DFT results

isolated molybdenum adatom on the (110) surface of tungsten subjected to 1.5% tensile biaxial strain | r2SCAN+rVV10 | nearest-neighbor W distance at the lowest-energy site: 2.44 angstrom | had at the global-minimum site (zero at the clean surface's outermost atom): 1.81 angstrom | Bader charge q in the most favorable site: -0.11 e | abs(μ_spin) on the adatom (Hirshfeld, lowest site): 0.00 μ_B